DFT results

Formula & Symmetry & Case & Theory & Result \\
\hline
W3Pt & #223 & - & r2SCAN-L & volume 15.9 Å3/atom \\
Hf5Sb4 & #87 & - & DFT (LDA) & theoretical VBM–CBM gap 0.00 eV \\
GaAlSb2 & P-4m2 & P-4m2 order with 67% unlike pairs & DFT (PBEsol) & volume 29.0 Å3/atom \\
Zr3TaC2 & #12 & - & DFT (PBEsol) & theoretical VBM–CBM gap 0.00 eV \\
Fe4AlSi3 & #123 & - & LAK & volume 10.6 Å3/atom \\
FeCo4Ga & #12 & - & DFT (PBEsol) & a-axis lattice constant 8.856 angstrom; b-axis lattice constant 2.868 angstrom; c lattice constant 5.468 angstrom; mass per unit volume 9.080 g/cc; average distance from each atom to its closest neighbor 2.408 angstrom; β angle of the conventional unit cell 107.9 deg \\
Zr3AlC & Pm-3m & - & LAK & theoretical VBM–CBM gap 0.00 eV \\
NpOSe & #129 & +1.6% uniaxial strain along [100] & TASK & magnetization M 1.00 μ_B/atom \\